With rev-vdW-DF2, we obtain for tmeda adsorbed on Ni/Si-terminated NiSi(010) (axes b < a < c) (tmeda: tetramethylethylenediamine) a zero-point energy change on adsorption of 0.09 eV, a net Bader charge on the adsorbate of -0.04 e, a work function change on adsorption (one adsorbate per 1.16 nm²) of -1.96 eV and a highest harmonic wavenumber of the adsorbate of 3030 cm-1.

With r2SCAN meta-GGA, we obtain for an O atom (bonded to 3 In; 2.86 Å from the defect) at interstitial H (charge -1; as a hydroxyl; nearest metals In at 2.6 Å, In at 2.6 Å, In at 2.8 Å, In at 2.9 Å and In at 3.0 Å) in non-crystalline In2O3 (remark: such values missed their lab check; a learned potential made the glass; it may ionize in a larger cell; metals trap two of the electrons, and in HSE06 such forms are almost never as stable as charge +1; includes a lasting rearrangement of the glass) a quadrupole coupling C_Q of ¹⁷O of 5.80 MHz and a field-gradient asymmetry η of 0.51.

With DFT (PBEsol), we obtain for polar orthorhombic Hf0.5Zr0.5O2 (space group 29) with a cation-site Ce fraction of 3.12% (stress-free, one quasi-random Zr16Hf15CeO64 cell, single domain, axis 1 the long one and 3 along the polarization as counted from fluorite) (remark: not checked against measurements) an elastic constant C44 of 85 GPa, an elastic constant C55 of 86 GPa and an elastic constant C66 of 123 GPa.

With transition-state theory on HSE06-D3(BJ)//r2SCAN+rVV10, we obtain for the reaction Si-H* + MoO2Br2 → Si-Br* + MoHO2Br on Si(100) (2×1) reconstructed surface with every dimer atom capped by one H (1.18 nm² cell, gas at 10 Pa) (remark: r2SCAN+rVV10 missed its lab check on sticking probabilities; with estimated vibrations) a log10 of the net rate per site in s⁻¹, ignoring competing reactions (150 °C) of -4.9, a log10 of the net rate per site in s⁻¹, ignoring competing reactions (250 °C) of -4.2, a log10 of the net rate per site in s⁻¹, ignoring competing reactions (350 °C) of -3.7 and a log10 of the net rate per site in s⁻¹, ignoring competing reactions (450 °C) of -3.3.

With r2SCAN-D4//ωB97X-D3(BJ), we obtain for the product complex for the gas-phase silylation reaction TiF4 + SiHCl3 → Ti(SiCl3)F3 + HF (singlet) (remark: not checked against measurements) an enthalpy at 298 K relative to the separated reactants of 157.7 kJ/mol.

With optB88-vdW//r2SCAN+rVV10, we obtain for the reaction Mo(C6H6)2 → Mo(C6H6)* + C6H6 on amorphous HfO2 film surface with an areal OH density of 6.7/nm² (1.19 nm² cell) (remark: not checked against measurements; a structure isn't fully relaxed; one patch of a glass that a learned potential made) a reaction energy (from the separated reactants to the adsorbed products) of 0.07 eV and a reaction energy (from the separated reactants to the separated products) of 0.68 eV.

With transition-state theory on optB88-vdW//r2SCAN+rVV10, we obtain for the reaction [C5H7O2]* + Hf(NO3)4 → NO3* + [C5H7O2]Hf(NO3)3 at a full inhibitor layer of acetylacetone (enol) (bound by Hacac + NH2* → C5H7O2* + NH3; 3.4 per nm²) on amorphous Si3N4 with 4.3 NH2 and 4.3 NH per nm² (1.16 nm² cell, gas at 10 Pa) (remark: not checked against measurements; a higher saddle may lie on the way; from a constrained structure, not a true saddle; its edge-sharing tetrahedra may be unusually reactive; one patch of a glass that a learned potential made; the slab has a lower form; with estimated vibrations) a log10 of the net rate per site in s⁻¹, ignoring competing reactions (150 °C) of -38.4, a log10 of the net rate per site in s⁻¹, ignoring competing reactions (250 °C) of -29.5 and a log10 of the net rate per site in s⁻¹, ignoring competing reactions (350 °C) of -25.3.

Calculations on the dissociation step *SiF2CH3 → *CH3 + *SiF2 on the (110) facet of Mo with rev-vdW-DF2 (remark: this method missed its lab check) yield an activation barrier from the adsorbed reactant of 0.55 eV.

With r2SCAN meta-GGA, we obtain for an O atom (bonded to 3 In; 3.46 Å from the defect) at an O vacancy (charge 0; the missing O was bonded to 4 In; nearest metals In at 1.9 Å, In at 2.1 Å, In at 2.3 Å, In at 2.3 Å and In at 3.4 Å) in a-In–Ga–Zn–O with cation ratio In:Ga:Zn = 10:1:1 (remark: such values missed their lab check; a learned potential made the glass) a quadrupole coupling C_Q of ¹⁷O of 4.52 MHz and a field-gradient asymmetry η of 0.18.

With DFT-LDA, we obtain for wurtzite Al0.75Sc0.25N doped with 33.3% Ga on the cation sites (stress-free, one quasi-random Al20Ga16Sc12N48 cell) a static permittivity perpendicular to c (at fixed strain) of 9.97 and a static permittivity along c (at fixed strain) of 12.46.

Calculations on a Zn atom (bonded to 4 O at 1.93 to 2.03 Å) in a-In–Ga–Zn–O with cation ratio In:Ga:Zn = 1:2:1 (defect-free, quenched sample 3) with r2SCAN meta-GGA (remark: such values missed their lab check; a learned potential made the glass) yield a quadrupole coupling C_Q of ⁶⁷Zn of 18.4 MHz and a field-gradient asymmetry η of 0.43.

Calculations on R-type (parallel) bilayer GaS with the stacking sequence AbbA BccB (sites lettered from the bottom, anions in capitals, in an applied vertical field D/ε0, positive upward, atoms held fixed) with DFT-LDA (remark: not checked against measurements) yield an out-of-plane electronic polarizability per area over ε0 (slope of the potential step against the field) of 12.62 Å.

Calculations on the intermediate in the aqueous cleavage of the Si-N bond of Si(OH)2-NH in the ring Si(OH)2NH(SiH2NH)2 (a cluster model of silicon nitride) by HF (3 further explicit waters, etchant at 1 mol/L, associative path; at this point: adduct) with ωB97M-V/SMD//B3LYP-D4 yield a Si-N Wiberg bond order (bond to the leaving group) of 0.41, an intrinsic atomic orbital charge on the central Si of 1.86 e, an intrinsic atomic orbital charge on the leaving N of -0.94 e and a Si-F Wiberg bond order (new bond) of 0.51.

With ωB97M-V/SMD//B3LYP-D4, we obtain for neutral Si–O bond hydrolysis in Si(OH)2F–OSi(OH)3 (SiO2 cluster model) in water (3 further explicit waters, in pure water, associative path) (remark: this method missed its lab check) a gas-phase electronic part of the Gibbs energy barrier at 25 °C of -24.4 kJ/mol, a continuum solvation part of the Gibbs energy barrier at 25 °C of -0.5 kJ/mol, a zero-point part of the Gibbs energy barrier at 25 °C of 19.7 kJ/mol, a thermal enthalpy part of the Gibbs energy barrier at 25 °C of -8.2 kJ/mol and an entropic (-TΔS) part of the Gibbs energy barrier at 25 °C of 64.2 kJ/mol.

Calculations on the reaction PH2* → PH* + H* (decomposition of an adsorbed fragment; the group's H moves to a surface Si atom that is two bonds from its site, and its P atom bonds to a surface Si atom that is bonded to its site) at the two atoms of one dimer (Si-PH2 and Si-H) on otherwise clean Si(001)-2×1, with one Ge atom just under the site (2.36 nm² cell) with rev-vdW-DF2//r2SCAN+rVV10 (remark: not checked against measurements; a bare dimer is flat rather than buckled in some state) yield a reaction energy of 0.11 eV and a reaction energy (to the product, at the best site found) of -0.62 eV.

Calculations on the gas-phase dissociation ZnMe(dmae)⁺ (rearranged) → Zn(dmae)⁺ + CH3 (dmae: 2-dimethylaminoethoxo) with ωB97M-V//ωB97X-D3(BJ) (remark: not checked against measurements) yield a dissociation energy at 0 K of 2.11 eV.

Calculations on F on O's site in amorphous InGaZnO4 (at an O site originally bonded to Ga at 1.83 Å, Zn at 1.93 Å, Zn at 1.96 Å) with HISS (remark: a learned potential made the glass; not checked against measurements; one site in one model) yield a reaction energy of filling the O vacancy (negative if favourable) (from ½F2, charge 0 when empty and +1 when filled, Fermi level at the conduction band minimum) of -4.29 eV and a reaction energy of filling the O vacancy (negative if favourable) (from ½F2, charge +2 when empty and +1 when filled, Fermi level at the conduction band minimum) of -4.39 eV.

With r2SCAN-D4//ωB97X-D3(BJ), we obtain for the gas-phase dissociative ionization e⁻ + Me2C=CH2 → CH3C(CH2)2 + H⁺ + 2 e⁻ (parent molecule: isobutene) a thermochemical threshold energy at 0 K of 17.11 eV.

With PBE0-D3(BJ)//ωB97X-D3(BJ), we obtain for the dissociative attachment process e + RuH2(CO) → H + RuH(CO)⁻ in the gas phase (remark: not checked against measurements; a ground state's spin is unsure) a thermochemical threshold energy at 0 K of 1.91 eV.

With LAK on r2SCAN geometries, we obtain for a Ga atom (bonded to 5 O; to 4 O without the defect; 2.80 Å from the defect) at interstitial H (charge +1; as a hydroxyl; nearest metals Ga at 2.4 Å, Ga at 2.5 Å, Ga at 2.5 Å, Ga at 2.7 Å and Ga at 2.8 Å) in non-crystalline Ga2O3 (remark: such values missed their lab check; a learned potential made the glass; the sign means little, as η is near 1) a quadrupole coupling C_Q of ⁷¹Ga of 13.1 MHz.

Calculations on La- and Mo-codoped o-HfO2 (Pca2₁), La at 6.25% and Mo at 3.12% of the cation sublattice (stress-free, one quasi-random Hf29La2MoO64 cell) with r2SCAN meta-GGA yield a mean static permittivity (at fixed strain) of 24.9, a static permittivity along the long axis a (at fixed strain) of 21.0, a static permittivity along b (at fixed strain) of 27.8 and a static permittivity along the polar axis c (at fixed strain) of 26.0.

With ωB97M-V//ωB97X-D3(BJ), we obtain for gaseous Pd(PF3) (name: (trifluorophosphine)palladium) a change in the cation's energy on relaxing from the neutral's geometry of -0.37 eV and a change in the anion's energy on relaxing from the neutral's geometry of -0.09 eV.

Calculations on the gas-phase ion-pair formation e⁻ + SnMe3(NHtBu) → SnMe2(NHtBu)⁺ + CH3⁻ + e⁻ with B2GP-PLYP-D3(BJ)//ωB97X-D3(BJ) (remark: not checked against measurements) yield a thermochemical threshold energy at 0 K of 8.72 eV.

Calculations on thermal ALD of Ru on Ru(0001) from Ru(trimethylenemethane)(CO)3, followed by CH3CH(CH3)OH (doses: 10 Pa for 2 s then 100 Pa for 10 s, with 5 s purges, tmm: trimethylenemethane) with a mean-field microkinetic model on r2SCAN+rVV10//rev-vdW-DF2 (worse than guessing on published processes) (remark: this model missed its lab check; the model has no sink for the precursor's carbon, so any that stays limits growth; no growth of Ru, with solid C favoured; that may be false, as this functional puts deposition too far uphill; not yet steady) yield a net Ru growth per cycle (100 °C) of 0.00 atoms/nm² and a net Ru growth per cycle (300 °C) of 0.011 atoms/nm².